Calculated properties

Crystal; Space group; Theory; Shear elastic modulus [GPa]; Young modulus [GPa]; Poisson ratio (ν); Theoretical density [g cm⁻³]; Inverse volume compressibility [GPa]; Universal anisotropy index A^U; observed
hexagonal Zn₃CuPd₂Hf₃; #189; r²SCAN; 49.5; 133; 0.35; 11.3; 144; 1.6; -
MgF2; Imma; r²SCAN; 11.6; 32.5; 0.40; 1.91; 50.8; 8.6; "MgF2 (P42/mnm): shear modulus 54.7 GPa, Young's modulus 142 GPa (polycrystal, 293 K, hot pressed), Poisson's ratio 0.269, density 3.2 g/cm³ (polycrystal, hot-pressed); MgF2 (rutile, P42/mnm): bulk modulus 99.57 GPa (polycrystal, 298 K, isothermal, ultrasonic pulse)"
monoclinic Al₂Ni₄La₂Ca; #12; r²SCAN; 23.9; 65.0; 0.36; 5.72; 76.4; 1.6; -
orthorhombic Au₃PdLa₄; #25; r²SCAN; 15.9; 44.3; 0.39; 9.56; 69.8; 1.1; -